Simulation summary

| crystal | symmetry | system | functional | remark | result | measured |
|---|---|---|---|---|---|---|
| Sb4SeTe5 | Imm2 | - | r²SCAN | - | electronic DOS in a window of about ±0.2 eV centered on the Fermi energy 0.611 states/eV per atom | - |
| ScInSe2 | R3m | As substituting for Se (site 1 of 2), 1 in 26 | r2SCAN+SOC | doubtful: it includes the strain energy of another functional's geometry | substitution energy 1.5 eV | - |
| CrRh<sub>2</sub> (010) | Cmcm, #63 | 13.7 Å slab | HSE12s | doubtful: the cells may be in different spin or electronic states, so their differences needn't come from the stated change | electronic DOS in a window of about ±0.2 eV centered on the Fermi energy 0.876 states/eV per atom | - |
| YScPd (001) | Pnma, #62 | 12.5 Å slab | MS1 | - | vacuum work function 2.7 eV | - |
| ScCo<sub>2</sub>ZnGe<sub>2</sub> | P-3m1, #164 | Mg<sub>Zn</sub> defect, 1 out of 6 | N12 | - | electronic DOS in a window of about ±0.4 eV centered on the Fermi energy 0.676 states/eV per atom | - |
| tetragonal Cr<sub>2</sub>B | - | - | LDA | - | electronic DOS in a window of about ±0.4 eV centered on the Fermi energy 0.833 states/eV per atom | - |
| Ru3GeSi2 | P4/mmm | - | r2SCAN+rVV10 | doubtful: it includes the strain energy of another functional's geometry | E<sub>f</sub> -0.5 eV atom⁻¹ | - |
| RuRh<sub>2</sub>Pd (110) | P4/mmm, #123 | 5.7 Å slab | r2SCAN+SOC | - | γ<sub>surf</sub> 2.5 J/m2 | - |
| La<sub>2</sub>Sn<sub>2</sub>O<sub>7</sub> pyrochlore | - | K<sub>La</sub> defect, 1 out of 8 | vdW-DF-C09 | - | calculated maximum gap around the Fermi energy 2.534 eV; calculated HOMO-LUMO gap 0.000 eV | undoped La2Sn2O7 (pyrochlore, Fd-3m): band gap = 4.5 eV |
| AgZnGaTe<sub>3</sub> (010) | Cm, #8 | 8.7 Å slab | MACE-MPA-0+D3(BJ) (machine-learned potential) | - | γ<sub>surf</sub> 0.4 J/m2 | - |
| Ag<sub>3</sub>Cu (11-20) | P-6m2, #187 | 4.2 Å slab | LDA | - | calculated VBM–CBM gap 0.0 eV | - |
| TaMoReSe<sub>6</sub> | Cm, #8 | ultrathin sheet, 2L | BEEF-vdW | - | electron affinity (EA) 4.5 eV | - |